Crystal; Space group; Case; Method; ε⊥ (normal to the (001) plane) [%]
Ni6GaAl; P4/mmm; -1% biaxial strain in the (001) plane; PBEsol; 1.283